DFT results

crystal  case  functional  remark  result
porous low-k organosilicate glass (SiCOH) with two methyl groups per three Si atoms (simulated as Si27C18O45H54)  reaction Si-CH3 + NH3 → Si-NH2 + CH4 of one molecule with one Si-CH3 bond, single representative site, Si-C length 1.84 Å, attacked Si coordination 3 O + 1 C, leaving C coordination 3 H + 1 Si, angles at C of 111, 111 and 112 deg to the bond, intact molecule beside it  r2SCAN+rVV10  the glass is a bond-switching model  net Bader charge of the silicon atom under attack 3.16 e; QTAIM charge of the leaving C atom -0.76 e; atoms-in-molecules (AIM) net charge of the molecule's nitrogen -1.18 e; Bader charge on the transferred H atom 0.42 e
hydrogenated amorphous silicon carbon nitride (SiCN:H) with 39 at.% H (model composition Si36N22C28H54)  reaction Si-CH3 + H2O → Si-OH + CH4 of one molecule with one Si-CH3 bond, at one 1.87 Å bond picked as typical, with the attacked Si bonded to 1 H and 3 C, and the leaving C to 3 H and 1 Si at angles of 105°, 113° and 114° to the bond, in the product  r2SCAN+rVV10  the glass is a bond-switching model  net Bader charge of the silicon atom under attack 2.88 e; atoms-in-molecules (AIM) net charge of the molecule's oxygen -1.48 e